First-principles data

We ran DFT-PBEsol on InCu2BaSe2S2 in Fmm2, #42 and found that its density of states within about 0.4 eV of the Fermi level is 0.322 states/eV per atom and its energy of mixing from BaCu2InS4 and BaCu2InSe4 in the I-42m structure is 12.33 meV/atom.
We ran OFR2 on Hf2V3W4 in Immm and found that its density of states within about 0.4 eV of the Fermi level is 1.011 states/eV per atom.
We ran rMS-RPBEl on N(C) (next to 1 Al and 3 W) in AlWC2 in P3m1, #156 (1 in 18) and found that its density of states within about 0.4 eV of the Fermi level is 0.356 states/eV per atom.
When neutral V(O) in BiCa2O4 in Fd-3m, #227 (56-atom cell) is calculated with hybrid DFT (HSE06), the density of states within about 0.4 eV of the Fermi level is 0.262 states/eV per atom.
When neutral C(Si) (site 2 of 3) in WHf2Si3C6 in P3m1, #156 (36-atom cell) is calculated with WC, the density of states within about 0.4 eV of the Fermi level is 0.221 states/eV per atom.
When neutral V(F) (site 1 of 2) in AuBa2Te2F2 in P-4m2, #115 (28-atom cell) is calculated with mBEEF, the density of states within about 0.4 eV of the Fermi level is 0.417 states/eV per atom.
When Sb(Ge) in ordered WGe0.5Si1.5 in P21/m, #11 (1 in 4) is calculated with optB88-vdW, the density of states within about 0.4 eV of the Fermi level is 0.185 states/eV per atom.
When AgTeO3 in C2/m, #12 is calculated with PBEsol+D3, the density of states within about 0.4 eV of the Fermi level is 0.414 states/eV per atom.
We ran DFT-PBEsol on Nb(V) in MoV4Zr in F-43m, #216 (1 in 16) and found that its density of states within about 0.4 eV of the Fermi level is 1.210 states/eV per atom.
When In(Sn) (6-fold site) in Sn4AuPt2 in R-3m, #166 (1 in 16) is calculated with optB88-vdW, the density of states within about 0.4 eV of the Fermi level is 0.342 states/eV per atom.
We ran hybrid DFT (HSE06) on Cu4AuU in F-43m, #216 (remark: not the ground state; doubtful: the cells may be in different spin or electronic states, so their differences needn't come from the stated change) and found that its density of states within about 0.4 eV of the Fermi level is 0.737 states/eV per atom, its spin polarisation near the Fermi level is 52.39 % and its largest spin moment on one atom is 1.789 μB.
We ran DFT-PBEsol on Pb(Hf) in Hf2Si in I4/mcm, #140 (1 in 16) and found that its density of states within about 0.4 eV of the Fermi level is 0.487 states/eV per atom.
When neutral H(i) in Zr4C3Si in P63/mmc, #194 (64-atom cell) is calculated with HISS (remark: doubtful), the density of states within about 0.4 eV of the Fermi level is 0.169 states/eV per atom.
We ran hybrid DFT (HSE06) on Ta(W) in ordered W0.25Mo0.75 in P2/m, #10 (1 in 8) and found that its density of states within about 0.4 eV of the Fermi level is 0.426 states/eV per atom.
When Ga(Pd) in Pd2Ta in Immm, #71 (1 in 18) is calculated with r2SCAN+SOC, the density of states within about 0.4 eV of the Fermi level is 0.527 states/eV per atom.
When neutral Al(i) in AlAgY in P31m, #157 (54-atom cell) is calculated with r2SCAN+D3(BJ)-ATM, the density of states within about 0.4 eV of the Fermi level is 0.501 states/eV per atom.